We ran DFT-LDA on Br1 Cl2 In1 (#1) (remark: without LO-TO splitting) and found that its top optical phonon is 280 cm-1.
We ran r²SCAN on Ag2Cu3Al2 (C2/m) (-3% uniaxial strain along [001]) (remark: without LO-TO splitting) and found that its top optical phonon is 279 cm-1.
When BaSrGe (F-43m) is calculated with GGA-PBEsol (remark: without LO-TO splitting), the top optical phonon is 107 cm-1.
When C4 Nb1 Si2 W1 (#156) is calculated with HSE (remark: without LO-TO splitting), the top optical phonon is 839 cm-1.